(101) surface of α-cristobalite SiO2 with 4.9 Q³ silanols/nm², band of the symmetric N-C stretch of CH3 bonded to N (3 modes per cell) at the reacting site after the step Mg-O-H* + Hf(NMe2)4 → Mg-O-Hf(NMe2)3* + HNMe2 (earlier: MgCp2 binds at O-H and loses Cp as CpH, then H2O replaces the grafted group's Cp with OH, releasing CpH), 1.6 nm² per periodic cell; rev-vdW-DF2 (remark: not checked against measurements; the product may have lower forms); absolute IR intensity A per cell (E-field perpendicular to the surface): 23 km/mol